Computed values

crystal & system & functional & result \\
\hline
2H-AlN & Mg–Be defect pair (MgAl–BeAl), charge -1, spin 1/2, about Cs symmetry, nucleus: Al with 4 N at 1.87 to 1.90 Å, 1.9 Å from the atom with the most spin, mean of 2 alike & r²SCAN on HSE06 geometries & quadrupole coupling eQVzz/h of ²⁷Al 3.20 MHz; net spin on the atom (in its Voronoi cell) -0.003 electrons \\
theta-Al$_2$O$_3$ & vacancy–Hf defect pair (VO–HfAl), charge 0, spin 1/2, on the Al site with 6 O at a mean 1.93 Å and the O site with 3 Al at a mean 1.79 Å, about Cs symmetry, nucleus: Al with 4 O at 1.74 to 1.80 Å, 5.07 Å from the atom with the most spin, mean of 2 alike & HSE06 & quadrupole coupling eQVzz/h of ²⁷Al 5.35 MHz; field-gradient asymmetry η 0.47; net spin on the atom (in its Voronoi cell) 0.004 electrons; net s spin on the atom (in its PAW sphere) 0.001 electrons; net p spin on the atom (in its PAW sphere) 0.002 electrons; net d spin on the atom (in its PAW sphere) 0.001 electrons \\